DFT results

* the reaction SiBr2CH3* → CH3* + SiBr2* on Mo/Si-terminated tetragonal MoSi2(110): r²SCAN+rVV10//rev-vdW-DF2 (remark: not checked against measurements) surface reaction energy ΔE, each adsorbate in its own cell 0.61 eV
* CH3* + O* → CH2* + OH* on Ir(100): rev-vdW-DF2 (remark: not checked against measurements) surface reaction energy ΔE, each adsorbate in its own cell -0.43 eV
* TiI* → Ti* + I* on Al-terminated Al3Ti(110) with 5.7 Al(CH3)/nm² precoverage, 1.4 nm² cell: optB88-vdW//rev-vdW-DF2 (remark: this method puts whole depositions too far uphill; the layer rearranges into a lower form than its reference; the layer has a lower arrangement that the search missed; the search may have missed a lower arrangement of the layer) surface reaction energy ΔE, each adsorbate in its own cell 0.25 eV
* the reaction Mo(N(CH3)2)3(NH2)* + H* → Mo(N(CH3)2)2(NH2)* + HN(CH3)2* on Mo/N-terminated β-Mo2N(001): r²SCAN+rVV10//rev-vdW-DF2 (remark: this method puts whole depositions too far uphill) surface reaction energy ΔE, each adsorbate in its own cell -0.04 eV
* Si0.5Ge0.5(100)-(2×1), with one H on each dimer atom, etch step (*Ge)SiH3 + *Ge-H → *Ge + *Ge + SiH4(g) (SiH4 leaving, with a neighbour's H; once the site has reacted with 2 H2), at the Si that starts bonded to H at 1.48, H at 1.48, H at 1.49 and Ge at 2.39 Å, whose 2.39 Å bond breaks, 1.22 nm² cell: RPBE//r²SCAN+rVV10 (remark: r2SCAN+rVV10 missed its lab check on desorption; may include the relief of strain in an etched pit; one random arrangement of the alloy) reaction energy ΔE with the products at infinite separation 0.05 eV, E_des of the gaseous product -0.18 eV
* *CH3N(CH3)CH2CHN(CH3)CH3 decomposition to *CH3N(CH3)CH2CH + *N(CH3)2 over the Ni/Si-terminated (010) facet of NiSi (lattice constants b < a < c): r²SCAN+rVV10//rev-vdW-DF2 (remark: not checked against measurements) surface reaction energy ΔE, each adsorbate in its own cell -0.85 eV
* GaF3(01-12) at its fivefold site, ligand transfer F* + SiHCl(CH3)2 → Cl* + SiHF(CH3)2, which hands Cl to a top Ga atom (originally bonded to 5 F), 2.01 nm² cell: r²SCAN+rVV10 (remark: not checked against measurements; the ligand ends on another atom) ΔE_rxn from the most strongly bound state found to the separated products 1.45 eV
* clean (110) surface of GaAs, reaction Si2Cl6 → SiCl3* + SiCl3* (dissociative adsorption; SiCl3 = trichlorosilyl), 1.35 nm² cell: rev-vdW-DF2//r²SCAN+rVV10 (remark: not checked against measurements) reaction energy from separated reactants to product -1.17 eV